Simulation summary

c-boron nitride, Fe in an interstitial position, +1 charge state with 1 unpaired e⁻ by HSE06 (remark: from a small supercell, whose images affect the defect strongly) => d(Fe–B) for the 2 closest B atoms 1.77 Å, iron–boron separation for the 3rd to 4th closest neighbouring boron atoms 1.80 Å, d(Fe–N) to the closest N atom 1.87 Å, d(Fe–N) for the 2nd closest N atom 1.88 Å, distance between Fe and its 3rd closest N neighbor 1.92 Å, 4th to 6th shortest Fe–N interatomic distance 1.95 Å